Computed values

When Sn<sub>3</sub>PbO<sub>8</sub> (space group Cmmm, #65) is calculated with r2SCAN, the volume is 12.6 Å³/atom.
We ran r2SCAN+rVV10 on NiCoFe<sub>2</sub> (space group Pmm2, #25) ([001]–[010] shear strain: +3.6%) and found that its net moment is 1.96 μB/atom.